DFT results

| Crystal | Symmetry | Functional | ΔEf [eV atom⁻¹] | experimental value |
|---|---|---|---|---|
| Ba4InSb4 | P4_2/nmc, no. 137 | r2SCAN+rVV10 | -1.09 | - |
| Pt6SnY | P4/mmm, no. 123 | r²SCAN | -0.72 | - |
| GeMgMnO4 | Imma, no. 74 | r2SCAN+U | -2.24 | - |
| BPdRh | C2/m, no. 12 | r²SCAN | -0.25 | - |
| Fe2Nb2O7 | C2/m, no. 12 | r2SCAN+U | -2.42 | - |
| Sr7Y6SeF30 | R-3 | r²SCAN | -4.31 | - |
| C4H13Na5O16P2 | C2/c | r2SCAN+rVV10 | -1.46 | - |
| TiCuGe | I4/mmm | r²SCAN | -0.48 | - |
| F7TcTm | P2_1, no. 4 | r²SCAN | -3.39 | - |
| ScY2Zn6 | P6/mmm, no. 191 | r²SCAN | -0.41 | - |
| CoRh5 | Pmmm, no. 47 | r²SCAN | 0.03 | - |
| Cs6S4Sc | P6_3mc, no. 186 | r2SCAN+rVV10 | -1.47 | - |
| Ti4Fe3Co | Pmmm | r²SCAN | -0.27 | - |
| K2Ge3Cl8 | C2/m | r2SCAN+rVV10 | -1.33 | - |
| In4Pd4Pt5 | I4/m, no. 87 | r²SCAN | -0.47 | - |
| Au2CoSn6 | P2_1/c, no. 14 | r²SCAN | 0.05 | - |
| uvarovite (Ca3Cr2O12Si3) | - | r2SCAN+U | -3.15 | formation enthalpy -6034.6 kJ/mol (uvarovite, 298 K) |
| C2H8NO6P | P2_1/c, no. 14 | r2SCAN+rVV10 | -1.10 | - |
| Pt7Rh5 | P-1, no. 2 | r²SCAN | -0.02 | - |
| CaMg14O16V | P4/mmm, no. 123 | r2SCAN+U | -2.96 | - |
| Co6La5 | Cmmm, no. 65 | r²SCAN | 0.04 | - |
| BaPtO2 | Cmcm | r²SCAN | -1.76 | - |
| CrO6Ra2U | Fm-3m, no. 225 | r2SCAN+U | -3.14 | - |
| Au2SrZn | R-3m, no. 166 | r²SCAN | -0.61 | - |
| ScV6Sn6 | P6/mmm | r²SCAN | -0.24 | - |
| NiPt2Zn | Pmmm | r²SCAN | -0.36 | - |
| Al5Au5La2 | Pmmm, no. 47 | r²SCAN | -0.71 | - |
| Tl3U3SnS8 | R-3m | r2SCAN+rVV10 | -1.21 | - |
| Ga5PdRu4 | P4/mmm, no. 123 | r²SCAN | -0.40 | - |
| ordered Ba0.5Sr1.5Ni | C2/m, no. 12 | r2SCAN+rVV10 | 0.03 | - |
| Ni6RhZr2 | C2/m, no. 12 | r²SCAN | -0.41 | - |
| C5H12N2O | C2/c, no. 15 | r2SCAN+rVV10 | -0.25 | - |